Computed values

PET-MAD-S 1.6 (machine-learned potential) predicts that β-Ga2O3 [C2/m] (uniaxial strain ∥ [010]: +2%) has an E(ε) − E(0) of 3.285 meV atom⁻¹ and an axial stress under uniaxial loading (tensile positive) of 5.012 GPa.
BEEF-vdW predicts that Pt4SSe7 [P3m1] (remark: doubtful: it relaxed to a cell whose proportions differ from the given one's by over 8%) has a cell volume per atom of 24.2 Å^3/atom.
r2SCAN meta-GGA predicts that Au3Cu5 [Cmmm] (at 12 GPa) has a first-shell Au bond distance (max.) of 2.746 angstrom and a relative change in volume ΔV/V0 of -6.150 %.
r2SCAN meta-GGA gives GeAs2 [Pa-3] (remark: without LO-TO splitting) a highest Γ-point phonon frequency of 260 1/cm.
r2SCAN meta-GGA predicts that Y2LuAlO6 [R-3] (+2% (10-10) biaxial strain) has a cell volume per atom of 12.4 Å^3/atom.
HSE06 hybrid DFT predicts that α-BaHfP2O8 has a theoretical Eg^dir of 6.832 eV.
HSE06 hybrid DFT predicts that RbNaAsH [P3m1] (using the CsNaAsH cell parameters) has a theoretical band-gap energy of 1.22 eV.
DFT (PBEsol) predicts that MgZrO3 [R-3c] has an elastic constant C44 of 84.00 GPa, a νH of 0.301, a vL (polycrystal) of 8.021 km s⁻¹, a vt (polycrystal) of 4.281 km s⁻¹ and a Debye temperature (elastic) of 622.5 K.